Task: estimate the r²SCAN result for a Re_Hf center in baddeleyite-type HfO2 (net spin 3 μB at charge -2 and 2 μB at charge -3, in a metastable form at charge -3) (remark: one charge is never the lowest (negative U); the spin is unsure; one charge would lose its carrier to a band).
Answer: generalized coordinate change ΔQ, charge states -2/-3 3.51 amu^½ Å and max. atomic displacement, -2/-3 0.19 Å